Simulation summary

| Compound | System | Functional | Remark | Quadrupole coupling C_Q of ¹⁷O [MHz] | Field-gradient asymmetry η |
|---|---|---|---|---|---|
| glassy InGaZnO₄ | O atom (bonded to 1 In and 2 Ga; 2.89 Å from the defect) at interstitial H (charge -1; as H on metal; nearest metals In at 1.9 Å, In at 2.0 Å, Ga at 3.2 Å, Ga at 3.3 Å and Ga at 3.4 Å) | r²SCAN | such values missed their lab check; a learned potential made the glass; usually not the lowest form at this charge; includes a lasting rearrangement of the glass | 5.49 | 0.28 |